rubidium fluosilicate (Rb₂SiF₆) (space group Fm3̄m), (110) surface plane, t_film = 11.9 Å by optB88-vdW → electron affinity 1.19 eV
SnAg₂ (space group I4/mmm) by HISS+SOC → density of states within about 0.2 eV of the Fermi level 0.266 states/eV per atom
HfTaSe3Te (space group P3m1), neutral Se vacancy (site 1 of 3), 24-atom cell by BEEF-vdW → density of states within about 0.4 eV of the Fermi level 0.535 states/eV per atom
SnPd₅ (space group Cmme) by HSE06 hybrid DFT → computed band gap 0.00 eV
ScRhCu4 (space group F-43m), neutral Sc-on-Rh antisite, 24-atom cell, from the pure elements by rev-vdW-DF2 (remark: doubtful: it includes the strain energy of another functional's geometry) → formation energy 0.16 eV
SnGeSb4Te8 (space group C2/m), sheet, 1 layer by rev-vdW-DF2 → ionization energy 4.93 eV
Pt2Cu, (0001) film, about 13 Å thick, with Ni for the outermost Pt by HSE06 hybrid DFT → work function 5.03 eV
Cd₂TeSe (space group P4̄m2) by BLYP → volume 34.3 Å³ per atom
BaCaCdPAs (space group Cmc21), (010) surface, 8.6 Å film by HSE12s → computed band gap 1.01 eV
GaRhSr (space group P4/nmm) by PET-MAD-S 1.6 (machine-learned potential) → shear modulus (Hill average) 29.46 GPa, Young's modulus (Hill average) 69.81 GPa, elastic constant C11 115.5 GPa, elastic constant C12 30.53 GPa, elastic constant C13 19.41 GPa, elastic constant C33 31.48 GPa
In₂Sc₃Se₆(010) slab (space group C2/m), t_film = 11.5 Å by HSEsol → work function 5.16 eV
NiCo₅Ir(100) slab (space group I4mm), t_film = 6.3 Å by MACE-MPA-0 (machine-learned potential) → surface energy 2.45 J/m²
Bi2Te3-type diindium tritelluride by optB88-vdW → density of states within about 0.4 eV of the Fermi level 0.402 states/eV per atom
Ti3Mo2Co (space group P4/mmm) by HSEsol → density of states within about 0.4 eV of the Fermi level 0.842 states/eV per atom, spin polarisation near the Fermi level -9.18 %, largest spin moment on one atom 1.611 μB
HfZr2S3Se3 (space group Cm), sheet, 2 layers by HSE06+D3(BJ) → computed smallest direct gap 1.527 eV
CuC₃NH₄I, neutral nitrogen-on-carbon antisite (next to 1 H) in a sheet, periodic cell with 40 atoms by r2SCAN meta-GGA → height between the outermost atoms 5.410 Å, largest shift of a host atom 0.193 Å
Ni₂ScSi (space group P6₃/mmc), neutral silicon-on-nickel antisite, relative to the pure elements, supercell of 32 atoms by MACE-MPA-0 (machine-learned potential) → formation energy 0.33 eV
Bi₃SbSTe₅ (space group Cm), neutral bismuth-on-tellurium antisite (site 2 of 5), periodic cell with 30 atoms by DFT-LDA → computed widest gap near the Fermi level 0.248 eV, computed gap between filled and empty levels 0.000 eV
Pd₄P(110) slab (space group I4₁/a), t_film = 7.2 Å by r2SCAN meta-GGA → work function 4.74 eV
Ga6Te5Se (space group Cm), sheet, 1 layer by HSE06+D3 → computed smallest direct gap 2.167 eV
Sr4CaO5 (space group I4/m) by DFT (PBEsol) → hole mass (harmonic mean over directions) 0.828 m_e, shear modulus (Hill average) 62.13 GPa, Young's modulus (Hill average) 153.5 GPa, elastic constant C11 185.7 GPa, elastic constant C12 55.20 GPa
ScMo2Al4 (space group I4/mmm), neutral Mo vacancy, 28-atom cell by HSE06 hybrid DFT → density of states within about 0.4 eV of the Fermi level 0.320 states/eV per atom
MoWSSe₃, two-dimensional structure by HSE06 hybrid DFT (remark: doubtful) → ionization energy 5.96 eV
Mo₃WSe₂Te₆ (space group Cm), neutral selenium-on-tellurium antisite (site 4 of 6), relative to the pure elements, supercell of 24 atoms by HSE06 hybrid DFT (remark: doubtful: it includes the strain energy of another functional's geometry) → formation energy -0.57 eV